DFT results

Within vdW-DF-cx, the (112̄0) surface of IrRu₃ in P6̄m2 (8.1 Å film) is found to have a density of states within about 0.2 eV of the Fermi level of 1.452 states/eV per atom.

PdV₂ in Fd3̄m was studied in hybrid DFT (HSE06) (remark: doubtful: the average over energy may be far from the value at the Fermi level itself, and can even change the other way), where its density of states within about 0.4 eV of the Fermi level equals 0.662 states/eV per atom.

Mg2Sc3Ag in P4/mmm was studied in MACE-MPA-0 (machine-learned potential), where its shear modulus (Hill average) equals 29.53 GPa, its Young's modulus (Hill average) equals 75.20 GPa, its elastic constant C11 equals 83.88 GPa, its elastic constant C12 equals 49.75 GPa, its elastic constant C13 equals 44.77 GPa and its elastic constant C33 equals 61.29 GPa.

Ag₈As in I4/mmm was studied in hybrid DFT (HSE06), where its density of states within about 0.2 eV of the Fermi level equals 0.246 states/eV per atom.

A (100) film of Ta4WC5 (about 14 Å thick ({211} on the underlying cubic axes), with Nb for the outermost Ta) was studied in PBEsol+DMFT, where its largest lasting moment of a d shell in the paramagnet equals 0.133 μB, its largest instantaneous moment of a d shell equals 1.691 μB and its mass enhancement of the quasiparticles equals 1.028.

The (010) surface of ferrous niobate in C2/m (3.7 Å film) was studied in DFT (r2SCAN), where its net magnetic moment equals 0.44 μB per atom.

Al₂GaSc₃N₆ in Cm was studied in DFT (LDA) (remark: doubtful: it includes the strain energy of another functional's geometry), where its formation energy equals -1.68 eV per atom.

Within r2SCAN+SOC, a neutral He interstitial in Ta4CoSi in P4/mcc (24-atom cell, from the pure elements) (remark: doubtful: it includes the strain energy of another functional's geometry) is found to have a formation energy of 3.93 eV.

Ge_In in InCu in P6₃/mmc (1 in 12) was studied in DFT (r2SCAN) (remark: doubtful: a reported test of magnetic order or of stability may not show what is said of it), where its substitution energy equals 0.30 eV.

Within EAM (force field), Cu₂Pt₃Mo in P4/mmm is found to have a shear modulus (Hill average) of 48.13 GPa, a Young's modulus (Hill average) of 133.4 GPa, an elastic constant C11 of 297.4 GPa, an elastic constant C12 of 123.7 GPa, an elastic constant C13 of 177.3 GPa and an elastic constant C33 of 207.7 GPa.

Within hybrid DFT (HSE06), V_S⁰ in gadolinium sulfofluoride in P4/nmm (24-atom cell) (remark: doubtful) is found to have a net spin moment of the cell of 56.75 μB and a largest spin moment on one atom of 6.900 μB.

The (112̄0) surface of ordered Zr₀.₅Ti₀.₅As in R3m (3.7 Å film) was studied in DFT (PBEsol), where its surface energy equals 1.39 J/m².